DFT results

Compound  System  Functional  Closest lanthanum–oxygen distance, charge state +2 [Å]  La dopant offset from the lattice site at q = +2 [Å]  Closest lanthanum–oxygen distance, charge state +1 [Å]  La dopant offset from the lattice site at q = +1 [Å]  Closest lanthanum–oxygen distance, charge state 0 [Å]  La dopant offset from the lattice site at q = 0 [Å]
B-Nb2O5  La_Nb  HSE06  2.29  0.40  2.25  0.35  2.27  0.41